First-principles data

PET-OMAD-S (machine-learned potential) predicts that ZrVTa2Ti2C6 (P3m1) (-3% biaxial strain in the (0001) plane) has a V/N of 10 Å3/atom.

PBEsol predicts that ordered Ga₀.₇₅Al₀.₂₅P (P3m1) has a calculated lowest direct bandgap of 1.424 eV.

revPBE predicts that a sheet of Al2SeS (+1% biaxial strain in its plane) has a frequency of the lowest Γ-point optical mode (negative values denote imaginary frequencies) of 72.92 1/cm.

LAK gives an ultrathin sheet of Sb₂Ge₃O₉ a conduction band minimum below the vacuum level of 1.8 eV.

PBE predicts that ordered Ru₃Ge₀.₅Si₀.₅ (P4/mmm) has a heat of formation of 0.1 eV atom⁻¹.

r2SCAN gives InScO₃ (C2/m) an electron band mass of 0.43 mₑ.

LDA gives MoVTe4 (P-6m2) a density of states within about 0.2 eV of the Fermi energy of 0.394 states/eV per atom, a spin polarization around the Fermi energy of -17.44 % and a maximum local spin moment of 0.720 μ_B.

PBEsol gives HfSi₃C₂Ge₂ (Pmm2) a heat of formation of 0.2 eV atom⁻¹.

MEAM (force field) predicts that Fe₃CoMn₃ (Cm) (+0.5% equibiaxial strain in (100)) has a V/N of 12 Å3/atom.

PBEsol gives CsCl-type KI (+2.4% biaxial strain parallel to (110), zero out-of-plane strain) an electron band mass of 0.28 mₑ. Experiment gives unstrained KI (Fm-3m) an electron mass of 0.4 m_e (band mass, cyclotron resonance).

r2SCAN predicts that In₂Ge₂O₇ (Fd3̄m) (+2% biaxial strain parallel to (001), zero out-of-plane strain) has a mean biaxial stress (tension positive) of 9.921 GPa.

PET-OMAD-S (machine-learned potential) gives ZrW₅N₆ (P3̄1m) (-1% uniaxial strain parallel to [11̄00]) an E(ε) − E(0) of 1.312 meV/atom and a uniaxial stress σ (positive in tension) of -4.238 GPa.

PBE gives SnGeSi₂O₈ (P1) (+1% biaxial strain parallel to (001), zero out-of-plane strain) an E(ε) − E(0) of -0.040 meV/atom and a mean biaxial stress (tension positive) of 0.304 GPa.

PET-OMAD-S (machine-learned potential) predicts that ordered CdS₀.₇₅Se₀.₂₅ (Cm) has a V/N of 26 Å3/atom.

PBE predicts that TaWMo2Ge4Si4 (Imm2) (at 10 GPa) has a longest Ge–neighbour distance in the first coordination sphere of 2.719 Å and a relative change in volume ΔV/V_0 of -4.878 %.

PBE gives an ultrathin sheet of NbWS₃Se an a-axis lattice constant of 3.311 Å, a lattice constant b of 5.739 Å, a mean nearest-neighbor separation of 2.450 Å and a thickness excluding van der Waals radii of 3.275 Å.